At the r2SCAN+rVV10 on rescaled r2SCAN geometries level, one helium atom captured by a single vacancy in iridium in Fm-3m, #225 (He coordination: 12 Ir, includes vacancy creation, reference state: gaseous He) (remark: not checked against measurements) shows a dissolution energy neglecting zero-point vibrations of 3.32 eV and a solution energy with zero-point vibrational energy (ZPVE) evaluated at the r2SCAN level of 3.42 eV.
According to r2SCAN+rVV10 on rescaled r2SCAN geometries, nitrogen in an interstitial position (Nᵢ) in molybdenum in Im-3m, #229 (energetically favored site, nitrogen surrounded by 6 Mo, supplied by NH₃ decomposition giving off H₂) (remark: the same calculation in r2SCAN missed its lab check on heats of solution) has a dissolution energy neglecting zero-point vibrations of 1.47 eV and a solution energy with zero-point vibrational energy (ZPVE) evaluated at the r2SCAN level of 1.05 eV.
At the RPBE on rescaled r2SCAN geometries level, phosphorus in an interstitial position (Pᵢ) in copper in Fm-3m, #225 (energetically most favorable site, P supplied by PH₃ precursor, H₂ given off) (remark: not checked against measurements) shows a dissolution energy neglecting zero-point vibrations of 2.27 eV and a solution energy with zero-point vibrational energy (ZPVE) evaluated at the r2SCAN level of 2.10 eV.
At the r2SCAN on r2SCAN+rVV10 geometries level, one CH4 molecule in low-k organosilicate glass (SiCOH) with a 2:3 CH3:Si ratio (Si₂₇C₁₈O₄₅H₅₄ supercell) (lowest-energy site in one cell, centered 2.58 Å from the nearest atom of the pristine glass, shortest H–H contact 2.34 Å) (remark: not checked against measurements; the glass is a bond-switching model) shows a solution energy (relative to the free gas, negative if bound) of 0.01 eV.
According to r2SCAN on r2SCAN+rVV10 geometries, one Kr atom in amorphous silicon oxycarbide with 9% C and no H (modelled as Si42C10O64) (at one cell's lowest site, centred 3.48 Å from the nearest atom of the undisturbed glass, closest contact Kr to O 3.49 Å) (remark: not checked against measurements; the glass is a bond-switching model) has a solution energy (relative to the free gas, negative if bound) of -0.10 eV.
According to r²SCAN, an interstitial metal atom, Sr, in a-SiN:H with hydrogen concentration of 20 at.% (charge state 0, averaged over the lowest-energy site in each cell) (remark: not checked against measurements; the glass is a bond-switching model; the guest binds to a flaw of the glass in some cells) has a solution energy relative to bulk Sr of -2.51 eV and an incorporation energy relative to an isolated Sr atom of -4.34 eV.
According to optB86b-vdW on r2SCAN geometries, Mo on Si's site in WSi2 in I4/mmm (remark: not checked against measurements; may not be converged with the cell's size) has a solution energy of Mo relative to bulk Mo and bulk Si of 3.49 eV.
At the PBEsol on r2SCAN geometries level, aluminum incorporated on the tantalum sublattice (Al_Ta) in N3 Ta4 in I4/mmm, #139 (ordered alloy, preferred inequivalent site, μ upper bounds from elemental references or spontaneous vacancy formation, without competing compounds) (remark: not checked against measurements) shows a defect formation energy of dissolved Al, Ta-rich chemical potentials, bulk Al reference of 0.74 eV and a defect formation energy of dissolved Al, N-rich chemical potentials, bulk Al reference of -0.27 eV.
At the RPBE on rescaled r2SCAN geometries level, the V_Si–O complex in ruthenium monosilicide in Pm-3m, #221 (O with 1 neighboring Si, incl. vacancy formation, μ_O from H₂O with H₂ released, μ_Si from pure Si) (remark: not checked against measurements) shows a dissolution energy neglecting zero-point vibrations of 3.81 eV and a solution energy with zero-point vibrational energy (ZPVE) evaluated at the r2SCAN level of 3.61 eV.
At the PBEsol on r2SCAN geometries level, an extra Al atom in amorphous Ru50Zr50 (relaxed from the largest voids, mean over sites) (remark: not checked against measurements; a learned potential made the glass) shows a solution energy relative to bulk Al of -0.78 eV and a solution energy at the transition state of the lowest-barrier hop (bulk Al reference) of 0.33 eV.
According to PBEsol on r2SCAN geometries, an interstitial Pb in fluorinated silica glass (SiOF) containing 7% F (q = +1 e, Fermi level in mid-gap, arithmetic mean over the global-minimum sites of the cells) (remark: not checked against measurements; the glass is a bond-switching model) has a solution energy relative to bulk Pb of 1.95 eV and an incorporation energy relative to an isolated Pb atom of -1.39 eV.
At the HSE06 on r2SCAN geometries level, one extra La atom in carbon-doped silicon oxide (SiCOH) with a 1:3 methyl-to-Si ratio (charge state 0, averaged over the lowest-energy site in each cell) (remark: not checked against measurements; the glass is a bond-switching model) shows an incorporation energy relative to an isolated La atom of -3.15 eV.